Relaxed structures from a DFT study of gaseous CrO2Et2; name: diethyldioxochromium

They can include metastable forms and fragments. An ion may have rearranged or come apart. Learned potentials proposed many of the starting structures.

The neutral form of Cr(O)2Et2 (4 C, 1 Cr, 10 H and 2 O atoms, singlet), relaxed in ωB97X-D3(BJ):
17
pbc="F F F"
Cr -0.186 -0.386 -0.229
O 0.542 -1.752 -0.238
O -1.523 -0.407 -1.007
C -1.491 -0.946 2.369
C -0.598 0.047 1.638
H -1.027 -1.944 2.398
H -2.466 -1.042 1.867
H -1.673 -0.625 3.408
H -1.052 1.052 1.567
H 0.404 0.133 2.098
C 1.37 0.6 -2.549
C 0.992 0.912 -1.108
H 1.899 -0.363 -2.616
H 2.031 1.381 -2.963
H 0.476 0.539 -3.186
H 0.433 1.861 -1.013
H 1.87 0.939 -0.437

The cation of Cr(O)2Et2 (4 C, 1 Cr, 10 H and 2 O atoms, charge +1, doublet), relaxed in ωB97X-D3(BJ):
17
pbc="F F F"
Cr -1.373 0.898 0.886
O -2.16 2.018 0.181
O -2.046 0.282 2.127
C 0.865 1.202 1.03
C 1.08 0.08 0.003
H 1.8 1.663 1.382
H 0.429 0.847 1.999
H 0.339 2.1 0.612
H 1.617 0.479 -0.87
H 1.708 -0.707 0.447
C -0.113 -1.671 -1.496
C -0.247 -0.543 -0.463
H -1.098 -2.067 -1.782
H 0.39 -1.293 -2.397
H 0.486 -2.491 -1.074
H -0.788 -1.021 0.399
H -0.887 0.224 -0.984

The anion of Cr(O)2Et2 (4 C, 1 Cr, 10 H and 2 O atoms, charge -1, doublet), relaxed in ωB97X-D3(BJ):
17
pbc="F F F"
Cr -0.268 -0.672 -0.367
O 0.618 -1.994 -0.269
O -1.659 -0.572 -1.138
C -1.441 -0.841 2.365
C -0.534 0.045 1.509
H -1.03 -1.861 2.449
H -2.441 -0.937 1.909
H -1.582 -0.455 3.396
H -0.952 1.064 1.416
H 0.468 0.142 1.966
C 1.352 0.686 -2.466
C 0.921 0.839 -1.007
H 1.9 -0.26 -2.618
H 2.01 1.509 -2.816
H 0.475 0.658 -3.135
H 0.363 1.781 -0.857
H 1.799 0.868 -0.336

The neutral form of Cr(O)Et2 (4 C, 1 Cr, 10 H and 1 O atoms, triplet), relaxed in ωB97X-D3(BJ):
16
pbc="F F F"
Cr 0.066 0.906 0.979
O 0.036 2.04 2.035
C -1.573 -0.323 -1.095
C -1.285 1.068 -0.516
H -1.996 -1.003 -0.337
H -2.296 -0.28 -1.928
H -0.665 -0.808 -1.494
H -2.204 1.53 -0.119
H -0.894 1.748 -1.296
C 1.816 -0.465 0.056
C 0.993 -0.822 1.292
H 2.849 -0.173 0.295
H 1.401 0.433 -0.508
H 1.829 -1.237 -0.728
H 0.341 -1.696 1.153
H 1.581 -0.919 2.212

The cation of Cr(O)Et2 (4 C, 1 Cr, 10 H and 1 O atoms, charge +1, doublet), relaxed in ωB97X-D3(BJ):
16
pbc="F F F"
Cr 0.371 0.654 0.153
O 0.989 1.899 0.736
C -1.537 0.858 -1.088
C -1.563 0.671 0.405
H -2.045 0.07 -1.662
H -1.841 1.858 -1.427
H -0.467 0.778 -1.541
H -1.971 -0.28 0.769
H -1.899 1.531 0.995
C 1.685 -1.192 -0.148
C 0.953 -0.924 1.139
H 2.776 -1.08 -0.083
H 1.427 -0.428 -0.989
H 1.408 -2.129 -0.652
H 0.14 -1.617 1.389
H 1.574 -0.67 2.005

The anion of Cr(O)Et2 (4 C, 1 Cr, 10 H and 1 O atoms, charge -1, quartet), relaxed in ωB97X-D3(BJ):
16
pbc="F F F"
Cr -1.255 -0.768 0.281
O -1.327 -2.377 0.509
C 0.475 -0.214 -2.178
C -0.949 0.001 -1.645
H 1.231 0.216 -1.495
H 0.709 -1.291 -2.258
H 0.659 0.232 -3.179
H -1.164 1.091 -1.591
H -1.682 -0.412 -2.366
C 1.055 0.348 1.944
C -0.468 0.467 1.781
H 1.343 -0.678 2.235
H 1.486 1.033 2.705
H 1.579 0.559 0.994
H -0.962 0.281 2.757
H -0.731 1.511 1.506
